Computed values

Crystal & Symmetry & System & Method & Remark & Result \\
\hline
adsorbate-free Cu (111) facet & - & reacted SF6 (split into F3S (with no bond to the surface) and 3 × F (on Cu)), coverage 1.14 per nm² & r2SCAN on r2SCAN+rVV10 geometries & other products may be lower & post-adsorption work function φ 4.77 eV \\
Zr & P6$_{3}$/mmc, No. 194 & T2 (I3) stacking fault on (0001) & LDA on r2SCAN geometries & not checked against measurements & fault energy per unit area 325 mJ/m² \\
reaction NH$_{3}$* + Cl* → NH$_{2}$* + HCl* on the Al/Sc-terminated Al$_{3}$Sc(111) surface & - & - & harmonic transition-state theory on optB88-vdW//rev-vdW-DF2 & the same calculation in rev-vdW-DF2 missed its lab check on barriers & log10 of the forward rate coefficient in s⁻¹ per surface site at 200 °C, for unit coverages of the reactants -3.1; log10 of the forward rate coefficient in s⁻¹ per surface site at 300 °C, for unit coverages of the reactants -0.5; log10 of the forward rate coefficient in s⁻¹ per surface site at 400 °C, for unit coverages of the reactants 1.3; 300 °C reverse rate constant per site at unit coverages, log10(k/s⁻¹) 10.0 \\
Ru(0001), with a quarter layer of O in hcp hollows (2×2) & - & H2 adsorbed, 1.01 nm² cell & transition-state theory on rev-vdW-DF2//r2SCAN+rVV10 & not checked against measurements & molecular desorption activation energy from the local Arrhenius slope at 250 °C 0.47 eV; log10(k$_{des}$/s⁻¹) for molecular desorption at 150 °C 9.2; log10(k$_{des}$/s⁻¹) for molecular desorption at 250 °C 10.3; log10(k$_{des}$/s⁻¹) for molecular desorption at 350 °C 11.0; log10(k$_{des}$/s⁻¹) for molecular desorption at 450 °C 11.5 \\
reaction Ni(dmap)* → Ni(CH3N(CH3)CH2C(CH3)O)* + H* on Ni(111) & - & dmap: 1-dimethylamino-2-propoxide & r2SCAN+rVV10//rev-vdW-DF2 & the same calculation in rev-vdW-DF2 missed its lab check & energy barrier for the surface reaction from the adsorbed initial state 1.04 eV \\
amorphous In-Zn oxide (In:Zn = 1:3) & - & O atom (neighbours Zn at 1.97 Å (which has 5 O), In at 2.06 Å (3 O), In at 2.28 Å (6 O); 3.36 Å from the defect) at an O vacancy (charge +1; the missing O was bonded to 2 In and 2 Zn; nearest metals In at 1.8 Å, In at 2.3 Å, Zn at 2.5 Å, Zn at 2.9 Å and Zn at 2.9 Å) & LAK on r2SCAN geometries & not checked against measurements; a learned potential made the glass; it may ionize in a larger cell; this form is never the stable one in HSE06 & isotropic ¹⁷O hyperfine constant a$_{iso}$ -48.0 MHz; principal ¹⁷O HFCC (smallest in magnitude) -33.9 MHz; principal ¹⁷O HFCC (middle in magnitude) -34.4 MHz; ¹⁷O hyperfine principal value (largest in magnitude) -75.7 MHz \\
gas-phase DEA reaction TiCl$_{3}$I + e⁻ → TiCl$_{3}$⁻ + I & - & - & PBE0-D3(BJ)//ωB97X-D3(BJ) & not checked against measurements & thermodynamic threshold (T = 0 K) 0.34 eV \\
hexagonal GaN & - & point defect P$_{\mathrm{Ga}}$, charge +2, no free-carrier scattering, 1e20 defects/cm³, 300 K, relaxation-time approximation & PBEsol (partly with r2SCAN force constants) + T-matrix and Boltzmann transport & the same calculation in r2SCAN missed its lab check on dopants that give free carriers; the defect's scattering is probably a little low & phonon frequency at 50% cumulative lattice thermal conductivity 2.1 THz; phonon mean-free-path threshold below which 50% of heat conduction occurs 840 nm \\